Compound  Symmetry  Theory  Volume-normalized absorption cross section of a small nanosphere in water (400–700 nm) [μm²/μm³]  Volume-normalized absorption cross section of a small nanosphere in water (700–1350 nm) [μm²/μm³]
Ag2Ga4Al  R-3m  r2SCAN  5.3  1.9
r-TiAl2  -  r2SCAN  15  4.8
CaRhPd2B  P4/mmm  r2SCAN  17  3.5
YMg4Pd2  P42/mnm  r2SCAN  27  3.9
La2AgZn3Ga4  P-4m2  r2SCAN  15  5.6
Sr2Pd6SiSb  C2/m  r2SCAN  20  7.8
Pd7Cu4Au  P-3m1  r2SCAN  20  4.4
LaMgPt2Ga  I-4m2  r2SCAN  22  4.9
Ba2YSe3  C2/m  r2SCAN+rVV10  2.2  28
Sr2AuTe  Cmcm  r2SCAN+rVV10  9.9  16
Ba2Au6SnSb  C2/m  r2SCAN  25  5.1
La2Ni3SnGe4  P-4m2  r2SCAN  15  5.6
Zr3Ti4As4  Immm  r2SCAN  15  5.0
NbVCP  P-6m2  r2SCAN  13  4.9
HfPdAs  P-62m  r2SCAN  13  5.9
La3Rh3Ga8  C2/m  r2SCAN  15  4.3
La2MgIr2Al  Ibam  r2SCAN  15  4.8
Ca2PdIn3  Pmm2  r2SCAN  25  6.3
BaIrO3  P63mc  r2SCAN  1.5  14
Ti4PdN2  Cmcm  r2SCAN  17  4.9
Cr3AsN  I4/mcm  r2SCAN  13  5.3
RuBr3  P63/mcm  r2SCAN+rVV10  12  6.1
LaRhAs  P63/mmc  r2SCAN  19  7.4
Y2Ru2Sn2C  C2/m  r2SCAN  16  6.6